Calculated properties

GGA-PBEsol gives CaMg2Cu4 intermetallic [I4/mmm, #139] an electronic density of states near the Fermi level (within about 0.4 eV) of 0.382 states/eV per atom.
r2SCAN+SOC gives strontium zinc antimonide (SrZnSb2) [P4/nmm, #129] (remark: doubtful) an electronic density of states near the Fermi level (within about 0.4 eV) of 0.145 states/eV per atom.